Computed values

Mg2SiGeSe6 in R3, no. 146 | HSE12s | theoretical band gap 1.08 eV
Ni3Ag3O4 in R-3m, no. 166 | DFT-r2SCAN | net magnetic moment 0.49 μB per atom
InB4N5 in I-4m2, no. 119 | GFN1-xTB (tight binding) | lowest optical phonon at the zone centre (negative if imaginary) 116.7 cm⁻¹
TiZrSnSe6 in R3 | rVV10 | bulk modulus 36 GPa
SNF in P-421c, at 1 GPa | rVV10 (remark: without LO-TO splitting) | highest zone-center phonon frequency 1096 cm⁻¹
ScTiO in P4/nmm, no. 129 | BLYP | formation energy -2.08 eV per atom
Hf4C3N in P4/mmm, no. 123 | DFT-HSE06 | theoretical band gap 0.00 eV
Mg3HgS4 in Cmmm, no. 65 | DFT-PBEsol | formation energy -1.08 eV per atom